{"compound": "BiInIrO6", "space_group": "P-31c", "method": "r2SCAN", "log-log slope of magnetic moment versus volume": 1.21, "bulk modulus B [GPa]": 110}
{"compound": "Sr2Pd3CuGe4", "space_group": "P-4m2", "method": "r2SCAN", "spectral width of the hyperbolic regime [eV]": 0.00, "⟨ε2^inter⟩ (800–2500 nm)": 20}